Computed values

an O vacancy with added 2 H near the interface of amorphous Al2O3 on amorphous InGaZnO4, 6.4 Å into the amorphous InGaZnO4 from interface 1
functional: r²SCAN
remark: one site in one model; the defect moves or rebonds away from this site; a lower structure may be missing; the passivant doesn't stay bonded at the defect; its depth differs with its charge; includes a wider rearrangement of the stack; not checked against measurements
binding energy (positive if bound) relative to 2 separate atoms of interstitial H 4.7 Å into the amorphous InGaZnO4 (Fermi level at the VBM of amorphous InGaZnO4): -1.65 eV
binding energy (positive if bound) relative to 2 separate atoms of interstitial H 4.7 Å into the amorphous InGaZnO4 (Fermi level at mid-gap of amorphous InGaZnO4): -1.65 eV
binding energy (positive if bound) relative to 2 separate atoms of interstitial H 4.7 Å into the amorphous InGaZnO4 (Fermi level at the CBM of amorphous InGaZnO4): -1.65 eV